r2SCAN+D4 predicts that SiSe2 (C2221) has a theoretical band gap of 2.26 eV. When SiSe2 (phase not stated) is measured, the band gap is 2.4 eV.
DFT-r2SCAN gives tetragonal C4GeSi4Sn (I-4) (ε = +1.5% along [001], all other strain components zero) a theoretical smallest direct gap of 1.395 eV.